Computed values

As2Cs4Zn (11-20) surface [R-3m], film 12.3 angstroms in thickness
functional: DFT-PBEsol
calculated band gap: 0.53 eV

BiInO2 (10-10) surface [P63/mmc], film 8.7 angstroms in thickness
functional: DFT-HSE06
calculated band gap: 0.00 eV

GeSbY2 (0 0 1) surface [Cmcm], film 8.2 angstroms in thickness
functional: DFT-HSE06
calculated band gap: 0.00 eV

LaMnO6Sb (11-20) surface [P312], film 5.1 angstroms in thickness
functional: HISS
calculated band gap: 3.92 eV

LaTaN2O [P21/m], (010) surface, 7.8 Å film
functional: DFT-HSE06
calculated band gap: 3.41 eV
experiment: bulk LaTaN2O (perovskite): optical gap 2.0 eV (powder, from absorption onset wavelength, diffuse reflectance)

MgPb4S3Se2 [I4mm]
functional: DFT-PBEsol
calculated band gap: 0.59 eV

Co6FeNi2, (001)-oriented slab, thickness ≈ 10 Å, indices referred to the ordered cell, Mn substituted for the outermost Co
functional: DFT-HSE06
calculated band gap: 0.00 eV

Au2Yb [I4/mmm]
functional: DFT-PBEsol
calculated band gap: 0.00 eV